Calculated properties

Within DFT-PBEsol, a (110)-oriented Ti₂V₂GaS₈ surface (Imm2, #44) (14.5 Å film) is found to have a surface energy of 0.4 J/m².
Within DFT-PBEsol, Ti₄CP₂N (P3̄m1, #164) is found to have an energy of formation of -1.3 eV per atom.
Neutral Ptᵢ in La₂VPt₃Si₄ (P4̄m2, #115) (30-atom cell) was studied in DFT-r2SCAN (remark: doubtful), where its largest shift of a host atom equals 1.950 Å.
a (100)-oriented VHfTaC₃ surface (I4mm, #107) (4.7 Å film) was studied in DFT-HSE06, where its calculated band gap equals 0.0 eV.
Within DFT-PBEsol, Ir_Co in ZrCoNiSn (F4̄3m, #216) (1 in 8) is found to have a density of states within about 0.4 eV of the Fermi level of 0.889 states/eV per atom.
HfAg5 (P4/mmm) was studied in DFT-r2SCAN, where its density of states within about 0.4 eV of the Fermi level equals 0.481 states/eV per atom.
ZnIr2Pd5 (Imma) was studied in DFT-r2SCAN, where its volume equals 15 Å³ per atom.
Within MACE-MPA-0+D3(BJ) (machine-learned potential), neutral Cuᵢ in ScBi₃Sb₂Te₉ (P3m1, #156) (45-atom cell, from the pure elements) is found to have a defect formation energy of 0.3 eV.
MgLa3Al2 (P4/mmm) was studied in r²SCAN+SOC, where its volume equals 29 Å³ per atom.
PdCu19 (P4/mmm) was studied in DFT (LDA), where its density of states within about 0.4 eV of the Fermi level equals 0.304 states/eV per atom.
A neutral Zn vacancy in Cs2K2ZnSb2 (R-3m) (28-atom cell, from the pure elements) was studied in r²SCAN+D4, where its defect formation energy equals 1.2 eV.
Ti₂NbIn (Cmcm, #63) was studied in DFT-PBEsol (remark: without LO-TO splitting), where its top optical phonon equals 270 cm⁻¹.
Within optB88-vdW, Pb_Si (site 2 of 2) in kyanite (Al₂SiO₅) (P1̄, #2) (1 in 4) is found to have a calculated gap between filled and empty levels of 2.813 eV.
A (010)-oriented film of ScZrZn₃ (about 13 Å thick (on the ordered crystal's own axes), with Mg for the outermost Sc) was studied in DFT-HSE06, where its density of states within about 0.2 eV of the Fermi level equals 0.488 states/eV per atom.
Within HISS, SnZrBr₆ (R3̄, #148) is found to have a calculated smallest direct gap of 3.011 eV.
Hf_Nb (site 3 of 3) in 4H-NbSe₂ (P6̄m2, #187) (1 in 12) was studied in r²SCAN+D3(BJ), where its substitution energy equals -0.7 eV.
Within AM05, Sr2AuSb (P4/mmm) is found to have a density of states within about 0.4 eV of the Fermi level of 0.318 states/eV per atom.
In_Pt (next to 3 Se and 3 Te) in a sheet of Pt₃Se₄Te₂ (1 in 9) was studied in DFT-r2SCAN, where its lattice constant a equals 3.749 Å, its lattice constant b equals 19.89 Å, its height between the outermost atoms equals 3.065 Å, its mean distance from the doped site to its 6 nearest neighbours equals 2.854 Å and its change in area per atom equals -0.585 %.
CuCdAlS3 (Cm) was studied in DFT-PBEsol, where its lattice constant a equals 12.72 Å, its lattice constant b equals 3.819 Å and its lattice constant c equals 5.478 Å.
Neutral V_B (site 4 of 8) in Co₇NiB₈ (Pm, #6) (32-atom cell) was studied in DFT-r2SCAN, where its density of states within about 0.4 eV of the Fermi level equals 0.478 states/eV per atom.
Neutral V_Ru in RuRh₃Al₄ (Pmmm, #47) (32-atom cell) was studied in DFT-r2SCAN, where its mean outward shift of the defect site's first shell of neighbours equals -0.043 Å and its largest shift of a host atom equals 0.057 Å.
Within DFT-r2SCAN, Ir_Ta (site 1 of 2) in BiTaO₄ (P1̄, #2) (1 in 4) is found to have a net spin moment of the cell of 2 μB.
Within DFT-r2SCAN, Zr₆B₂CS₃ (P1̄, #2) is found to have a lattice constant a of 3.504 Å, a lattice constant b of 7.307 Å and a lattice constant c of 8.107 Å.
Within DFT-r2SCAN, the (100) surface of GeSi3 (P-4m2) (5.8 Å film, hydrogen-capped) is found to have an ionization potential of 4.9 eV.
a (001)-oriented Hf₅NbRu₆ surface (Immm, #71) (20.3 Å film) was studied in r²SCAN+SOC, where its work function equals 4.3 eV.
Neutral V_Zr in Zr₃PtCu₂Al₃ (P31m, #157) (27-atom cell, from the pure elements) was studied in DFT-r2SCAN, where its defect formation energy equals 3.9 eV.
A 2D sheet of Hf₃SnSe₈ (P2/m, #10) (1 layer) was studied in r²SCAN+D3(BJ), where its ionization potential equals 6.1 eV.
O_N (site 1 of 7) in Zr₃Ti₃NbN₇ (Cm, #8) (1 in 21) was studied in r²SCAN+rVV10, where its density of states within about 0.4 eV of the Fermi level equals 0.379 states/eV per atom.
Within DFT-PBEsol, a (101̄0)-oriented Hf₆Sn₂Ge surface (P6̄2m, #189) (13.1 Å film) is found to have a surface energy of 2.0 J/m².
Pd_Si in beta-Si₃N₄ (1 in 18) was studied in DFT-HSE06, where its calculated widest gap near the Fermi level equals 2.866 eV, its calculated gap between filled and empty levels equals 1.529 eV, its net spin moment of the cell equals 2 μB and its largest spin moment on one atom equals 0.709 μB. Experiment gives undoped Si3N4 (amorphous) a band gap of 5.0 eV (stoichiometric).
Within DFT-r2SCAN, neutral Hfᵢ in Hf₆FeGe₂ (P31m, #157) (27-atom cell) is found to have a density of states within about 0.4 eV of the Fermi level of 0.772 states/eV per atom.
Within LC-ωPBE, Br_Te in Ag₃TaSe₂Te₂ (Cmm2, #35) (1 in 8) (remark: doubtful) is found to have a calculated widest gap near the Fermi level of 6.225 eV.